ordered Si0.5Ge0.5 in P63/mmc by GFN1-xTB (tight binding) => volume 23.2 A^3/atom
ordered CdSe0.2Te0.8 in I-4 by bond-order (force field) => volume 32.7 A^3/atom
InSc2N3 in I4/mmm, uniaxially strained by -0.75% along [001] by PBE => average lateral strain 0.204 %
MnMgSSe in R3m by MACE-MPA-0 (machine-learned potential) (remark: not the ground state; without LO-TO splitting) => top zone-centre optical mode 251 cm-1
Au2LaSi2 in I4/mmm, -1% (001) biaxial strain by r2SCAN => strain along the (001) plane normal 0.929 %
NiRuGe4 in R-3m by vdW-DF-cx (remark: doubtful: it includes the strain energy of another functional's geometry) => formation energy from the elements -0.13 eV/atom
Zn3PAs in Cmme by PBEsol => DOS near E_F (about ±0.2 eV) 0.181 states/eV per atom
ordered AlP0.2As0.8 in I-4, -1.5% (001) biaxial strain by GFN1-xTB (tight binding) => volume 21.3 A^3/atom